gaseous AlC6H20PSi2, the monomer of Al3(C6H18PSi2)3H6 (C6H18PSi2 has SMILES C[Si](C)(C)[P-][Si](C)(C)C), from the crystal with space group P63 by rev-vdW-DF2 => dipole moment magnitude 1.61 D, lowest harmonic vibrational wavenumber 32 1/cm
ClF3/In0.5Ga0.5As(110), clean surface, coverage 0.69 × 10¹⁴ cm⁻², molecular state by r²SCAN+rVV10 (remark: partly dissociated, with a bond stretched by over 18%; the alloy is an ordered stand-in; at best metastable, as a reacted form is lower in r2SCAN+rVV10) => minimum F-In distance between adsorbate F and surface In 2.29 Å, minimum F-Ga distance between adsorbate F and surface Ga 1.93 Å, largest change in Cl-F bond length on adsorption 0.319 Å
AlN with dual cation substitution by Zn (12.5%) and W (4.17%) in the layered-hexagonal (h-BN-type) phase, layers held planar, zero stress, one Al40Zn6W2N48 special quasirandom structure (SQS) by r²SCAN+rVV10 (remark: the same calculation in HSE06 missed its lab check) => theoretical E_g (counting any defect levels) 0.4 eV
amorphous Ga-Zn oxide (Ga:Zn = 5:1), O atom (bonded to 3 Ga; 2.96 Å from the defect) at an O vacancy holding two H (charge 0; as two H on metals; the missing O was bonded to 3 Ga; nearest metals Ga at 1.7 Å, Ga at 1.9 Å, Ga at 2.0 Å, Ga at 3.2 Å and Zn at 3.2 Å) by r2SCAN (remark: such values missed their lab check; a learned potential made the glass; includes a lasting rearrangement of the glass) => C_Q(¹⁷O) 5.64 MHz, EFG tensor asymmetry 0.38
non-crystalline In-Zn oxide of metal composition In:Zn = 2:1, O atom (of a hydroxyl; neighbours Zn at 1.91 Å (which has 4 O), In at 2.29 Å (6 O); H at 0.974 Å; 0.97 Å from the defect) at an O vacancy holding two H (charge +2; as one H on metal and a hydroxyl; the missing O was bonded to 4 In; nearest metals In at 2.1 Å, In at 2.3 Å, In at 2.3 Å, In at 2.7 Å and Zn at 3.7 Å) by HSE06 on r²SCAN geometries (remark: such values missed their lab check; a learned potential made the glass; the sign means little, as η is near 1) => C_Q(¹⁷O) 5.81 MHz, EFG tensor asymmetry 0.92
substitutional Ag at a lattice site 3.4 Å below the ferromagnetic Ni(100) surface by RPBE on rescaled rev-vdW-DF2 geometries (remark: the same calculation in rev-vdW-DF2 missed its lab check on pure metals) => incorporation energy of Ag in place of Ni with respect to crystalline Ag and ferromagnetic crystalline Ni 1.11 eV, segregation energy relative to the equivalent site 5.2 Å below the surface (negative if this site is favored) 0.00 eV
sinoite (Si2N2O), complex formed by a N-on-O antisite and an O-on-N antisite, charge -1, spin 1/2, about C1 symmetry, nucleus: N with 3 Si at 1.72 to 1.75 Å, 1.75 Å from the atom with the most spin, the higher in isotropic coupling's size of 2 such by PBEsol on HSE06 geometries (remark: this charge is never the stable one) => isotropic hyperfine parameter A_iso of ¹⁴N 25.0 MHz, ¹⁴N anisotropic hyperfine constant b (A∥ = a + 2b) 3.06 MHz, C_Q(¹⁴N) -2.00 MHz, local spin population from Voronoi analysis 0.064 electrons
HfO2(001) (monoclinic, aminated, 3.8 bridging NH2 + 3.8 bridging OH per nm²), surface O atom (bonded to H and 2 Hf; donating an H bond to O; 0.4 Å below the adsorbate-free surface's top heavy atom) beside reacted ClF3 (split into ClF (with no bond to the surface) and 2 × F (on Hf)), surface coverage 0.95 nm⁻² by r²SCAN on r²SCAN+rVV10 geometries (remark: the surface is metastable, as it has a lower form; other products may be lower) => initial-state Bader charge of O (no core hole) -1.32 e, final-state Bader charge of O, including the core-hole charge -0.81 e
Be-doped polar orthorhombic ZrO2 (Pca2₁) with Be on 3.12% of cation sites and charge-compensating vacancies on 1.56% of O sites, ε = 0% (biaxial), (001) film, Zr31BeO63 SQS supercell, uniform P reversal, oxygen moving across the cation planes via a Pbcm structure by PBEsol (remark: not checked against measurements) => energy barrier for polarization reversal 141.0 meV per formula unit, total energy change on polarization reversal with the dopant configuration frozen 12.1 meV per formula unit, half the switched polarization along c 71.2 μC/cm²
wurtzite AlN (P63mc), Ti on Al's site next to Zr on Al's site, charge +1, spin 1/2, about Cs symmetry, nucleus: Zr with 5 N at 2.03 to 2.87 Å, part of the defect, 3.12 Å from the atom with the most spin by DD-PBE0 on HSE06 geometries => local spin population from Voronoi analysis 0.045 electrons
zinc-blende InP (F-43m), complex formed by a C dopant on a P site and a Cd dopant on an In site, q = -1, C3v by r2SCAN (remark: may depend on the cell's size and k-points) => average C–In bond length over 3 bonds to the defect C 2.225 Å, total spin magnetic moment 1 μB
a shorted capacitor of polar (Pca21) ZrO2 (001) between Ti-ended TiN(111) electrodes, 8 cation planes thick, rock-salt TiN strained to fit the film, abrupt single-domain model, polarization counted from cubic fluorite, with 1/2 F added for each outermost cation at its top interface, polarized away from the top interface, planes counted from the interface that the polarization points away from by r²SCAN+rVV10 (remark: not checked against measurements) => layer-resolved density of states at E_F for cation layer 7 0.11 per eV per cation, layer-resolved density of states at E_F for cation layer 8 0.36 per eV per cation
m-ZrO2, complex formed by a Ta dopant on a Zr site and an Y dopant on a Zr site, charge -1, spin 1/2, about C1 symmetry, nucleus: Zr with 7 O at 2.05 to 2.28 Å, 3.43 Å from the atom with the most spin by HSE06 (remark: hardly checked against measurements for such a metal; the isotropic part lacks core polarization) => axial hyperfine parameter b of ⁹¹Zr (defined by A∥ = a + 2b) 0.57 MHz
pristine p(2×2)-reconstructed Ge(100) with buckled dimers, surface Ge atom (bonded to 3 Ge, and to Pt of the adsorbate; 0.4 Å below the adsorbate-free surface's top heavy atom) beside reacted Pt(MeCp)Me3 (split into C8H13Pt (on Ge) and CH3 (on Ge)), surface coverage 0.78 nm⁻² by r²SCAN ΔSCF on r²SCAN+rVV10 geometries (remark: its lab check passed, but had no case like this; a 3p hole stands in for the 3d one; other products may be lower) => BE(Ge 3d5/2) relative to E_vac of the surface prior to adsorption (single-line experimental calibration) 33.88 eV, Ge 3d5/2 relative binding energy (substrate line set to zero) 0.08 eV, initial-state contribution to the substrate-referenced germanium 3d5/2 binding-energy shift 0.05 eV, final-state contribution to the Ge 3d5/2 core-level shift relative to the substrate peak 0.03 eV
Fe_4 cluster on clean Si-Co-Si-trilayer-terminated CoSi2(111), putative global minimum, unreacted with the surface by RPBE (remark: the same calculation in r2SCAN+rVV10 missed its lab check; its magnetic state differs between methods; the flat form isn't level) => energy per atom to break the cluster up completely into isolated adatoms on the surface -0.52 eV, detachment energy of one atom to an isolated adatom -0.36 eV, E/atom above the bulk metal -0.04 eV, cluster binding energy per atom with respect to atoms in vacuum (> 0 if bound) 4.31 eV, ΔE of fission into supported clusters of size 2 and 2 1.00 eV
GaAlAs2 (P-4m2) with C on 3.12% of the Ga sites (3.4×10²⁰ cm⁻³), ordered alloy, periodic array of neutral dopants, at the undoped r2SCAN lattice, no spin-orbit coupling by TASK on r²SCAN geometries (remark: not checked against measurements; the conduction band edge is ill-defined) => lowest majority-spin CBM sublevel shift (doped minus undoped) -1.086 eV, percentage spectral weight in the lowest-lying majority-spin level of the split conduction band bottom 11 %, 2nd-lowest majority-spin CBM sublevel shift (doped minus undoped) -0.057 eV, spectral weight of the second-lowest level into which the conduction band edge splits, majority spin 45 %, doping shift of the third-lowest level of the split conduction-band edge in the majority-spin channel 0.097 eV, spectral weight of the third-lowest level into which the conduction band edge splits, majority spin 26 %
β-Si3N4(0001) (NH2: 6.0 nm⁻², NH: 6.0 nm⁻²), etch step (*N)SiF3 + FNO(g) → *N(NO) + SiF4(g) (FNO breaking the last Si-N back bond; once the site has reacted with 2 HF), lateral cell size: 1.50 nm² by transition-state theory on HSE06-D3(BJ)//r²SCAN+rVV10 (remark: r2SCAN+rVV10 missed its lab check on barriers; a lower path may exist) => log10(r/s⁻¹) for barrier crossing per vacant site from the gas at 1 Torr and 25 °C -4.3, log10(r/s⁻¹) for barrier crossing per vacant site from the gas at 1 Torr and 250 °C -2.2, log10(r/s⁻¹) for barrier crossing per vacant site from the gas at 1 Torr and 600 °C -1.0, log₁₀ of the surface reaction rate constant k (s⁻¹) from the adsorbed state at 25 °C 1.1, log₁₀ of the surface reaction rate constant k (s⁻¹) from the adsorbed state at 250 °C 5.6, log₁₀ of the surface reaction rate constant k (s⁻¹) from the adsorbed state at 600 °C 7.9
Al(C2H5)Cp adsorbed on Al/Ru-terminated RuAl(110) by r²SCAN+rVV10//rev-vdW-DF2 (remark: the same calculation in rev-vdW-DF2 missed its lab check; an adsorbate's ring lies on the surface, and has nearly left its metal; some starts fell apart, so it may be short-lived; the slab's lower magnetic state isn't used) => energy of formation from Al(s), CH4(g) and H2(g) 5.03 eV
Si–N bond rupture upon HF attack on the silicon nitride model compound SiF3-N(SiH3)2 in aqueous media, A-type (associative) path, +1 explicit H2O, 1 M etchant by LC-ωPBE-D3(BJ)/SMD//B3LYP-D4 (remark: this method missed its lab check; no saddle was found, so a constrained structure stands in for it) => Gibbs free energy of the fourth transition state (Si-N bond cleavage) relative to the separated reactants at 25 °C 7.2 kJ mol⁻¹
non-crystalline Ga-Zn oxide of metal composition Ga:Zn = 1:5, O atom (bonded to 4 Zn; 3.72 Å from the defect) at an O vacancy (charge 0; the missing O was bonded to 2 Ga and 1 Zn; nearest metals Ga at 1.6 Å, Ga at 1.8 Å, Zn at 2.5 Å, Zn at 3.0 Å and Zn at 3.4 Å) by LAK on r²SCAN geometries (remark: such values missed their lab check; a learned potential made the glass) => C_Q(¹⁷O) -1.75 MHz
reaction Ru(cymene)(chd)* + O* → Ru(cyclo[CH2CHCHCHCHCH])(cymene)* + OH* on Ru(0001), chd: 1,3-cyclohexadiene, cymene: p-cymene by harmonic transition-state theory on RPBE//rev-vdW-DF2 (remark: an adsorbate's ring lies on the surface, and has nearly left its metal) => log10 of the reverse rate constant in s⁻¹ at 300 °C, per site at unit coverages -2.3
NiSi2 (Fm-3m), Rh in solid solution, chemical-potential range limited by precipitation of the pure elements or by vacancies forming spontaneously, without other compounds as competing phases by RPBE on r²SCAN geometries (remark: the same calculation in r2SCAN missed its lab check; this route is in doubt) => equilibrium activation energy for diffusion by the Ni vacancy mechanism, relative to its most stable site (Ni-rich limit) 6.41 eV, activation energy for Ni-vacancy-mediated diffusion at equilibrium under Si-rich conditions, referenced to the most stable site 4.86 eV
Sb atom dissolved interstitially in amorphous Ru80P20, inserted into the largest voids, then relaxed, average over sites by PBEsol on r²SCAN geometries (remark: not checked against measurements; a learned potential made the glass) => E_sol (ref. bulk Sb) 0.86 eV
Si0.5Ge0.5(100)-p(2×2) buckled dimers + 4.9 H/nm² (adsorbed on the bare surface), removal of one surface atom as SiH(g), in-plane supercell area: 1.23 nm2 by RPBE//r²SCAN+rVV10 (remark: not checked against measurements; an upper bound; one random arrangement of the alloy) => lowest removal energy found among the sites, with any ligands supplied by the surface 5.21 eV
reaction in which HF cleaves the Ge–N bond of GeF3-NHGe(OH)3, a model fragment of an oxidised germanium nitride surface, in an aqueous medium, with 3 extra explicit water molecules and 1 M etchant, via an associative route by r²SCAN-D4/SMD//B3LYP-D4 (remark: this method missed its lab check; in ωB97M-V/SMD it lies below a neighboring minimum, so is no barrier from that side) => relative free energy of the second transition structure (H transfer) at 25 °C, with the sum of the isolated reactants set to zero -9.5 kJ mol⁻¹, G(TS3, 2 H transfers) − ΣG(isolated reactants) at 25 °C -10.9 kJ mol⁻¹
NbSi2 (P6222), Fe dopant on a Nb site, chemical-potential range limited by precipitation of the pure elements or by vacancies forming spontaneously, without other compounds as competing phases by optB86b-vdW on r²SCAN geometries (remark: not checked against measurements) => Fe impurity formation energy in the Nb-rich limit, referenced to bulk Fe 1.84 eV, Fe impurity formation energy in the Si-rich limit, referenced to bulk Fe 0.25 eV
free-standing rutile (P42/mnm) TiO2(110) slab with 6 cation layers, 1 Y (on Ti) + 1 H (interstitial) per 38 Å² 2×1 cell, clean faces, dopants in the first cation layer by r²SCAN+rVV10 (remark: not checked against measurements) => avg. effective CN of Y 5.0, avg. bond length (Y) 2.144 Å, mean QTAIM charge of Y 2.22 e, smallest Y-to-H distance r_min 4.26 Å, mean bond-vector change far from the dopant atoms 0.01 Å
gaseous Mo(cyclo[NSiH2NHSiH2])(N(CH3)2)3 by ωB97M-V//ωB97X-D3(BJ) => ground-state spin multiplicity (2S+1) 1
perovskite SrHfO3 with 1 Bi and 1 K for Sr per 8 formula units, minimum-energy configuration among those sampled, fully optimized, Pm symmetry, a ≤ b ≤ c in pseudocubic notation, monodomain, clamped-cell response at 0 K by PBEsol (remark: the same calculation in r2SCAN+rVV10 missed its lab check; the cell is polar, so this may be a frozen ferroelectric's response) => lowest principal value of the static dielectric constant κ 35.3, middle principal value of the diagonalised static permittivity tensor 44.3, static dielectric constant κ along the highest-permittivity principal axis 48.7
HfSiO4 (I41/amd), complex formed by a F dopant on an O site and a F dopant on an O site, charge +1, spin 1/2, about C2 symmetry, nucleus: Hf with 8 O at 2.11 to 2.27 Å, 3.66 Å from the atom with the most spin, mean of 2 alike by DD-PBE0 on HSE06 geometries (remark: this charge is never the stable one) => local spin population from Voronoi analysis 0.005 electrons
a-InGaZnO (In:Ga:Zn = 1:2:1), Ga atom (bonded to 5 O; 2.92 Å from the defect) at interstitial H (charge +1; as a hydroxyl; nearest metals Ga at 2.3 Å, In at 2.6 Å, Ga at 2.8 Å, Ga at 2.8 Å and Ga at 2.9 Å) by r2SCAN (remark: not checked against measurements; a learned potential made the glass; without the cell's charged background, about 0.2 eV higher per unit of positive charge; with the core hole its sign may differ) => Ga 1s binding energy shift without final-state effects, relative to the Ga average in the defect-free film 0.27 eV, defect-induced initial-state shift in the Ga 1s binding energy of the same atom 0.21 eV
aqueous conversion of [Cr(C2H5O7P2)(H2O)4] (octahedral, quartet, ligand bound by 2 phosphoryl O, protonated at alcohol O and phosphoryl O) to [Cr(C2H6O7P2)(OH)(H2O)3] (octahedral, quartet, ligand bound by 2 phosphoryl O, protonated at alcohol O and phosphoryl O ×2), balanced by liquid water; ligand, in any protonation state: 1-hydroxyethane-1,1-diphosphonate by r²SCAN-D4/SMD//B3LYP-D4 with no outer waters (remark: not checked against measurements) => standard ΔG at 25 °C -0.4 kJ mol⁻¹